| crystal | space group | method | sizes of the largest moments within atomic spheres (Mn) [μB] | sizes of the largest moments within atomic spheres (V) [μB] |
|---|---|---|---|---|
| VMnSb2O8 | #65 | DFT-HSE06 | 3.38 | 1.54 |